Calculated properties

ScVCo$_2$Bi$_2$(102) surface (space group I-42d), spin-unpolarized by r2SCAN -> ionisation energy 4.18 eV